{"formula": "Ti4GeC2S", "sg": "P-6m2", "case": "on the lattice of Hf4GeC2S", "xc": "DFT-PBEsol", "density of states within about 0.2 eV of the Fermi energy [states/eV per atom]": 0.501}